1. monoclinic W₂VS₃Se₃ (Cm, No. 8), (100) biaxial strain, ε = +3%: PBEsol+DMFT largest local d moment surviving at long times in the paramagnet 0.352 μ_B, largest instantaneous d-electron local moment 1.825 μ_B, quasiparticle mass enhancement 1.234
2. CoNi2Cu5 (C2/m): PBEsol+DMFT largest local d moment surviving at long times in the paramagnet 1.420 μ_B, largest instantaneous d-electron local moment 1.757 μ_B, quasiparticle mass enhancement 3.658